DFT results

Calculations on Sr2Ga2Ge3 (Cmcm) with r2SCAN yield an E_form of -0.42 eV per atom.

With r2SCAN, we obtain for trigonal Ac4O2S3F2 (P-3m1) an ab-plane hole mass of 2.0 m_0 and an effective hole mass along the crystallographic c axis of 3.9 m_0.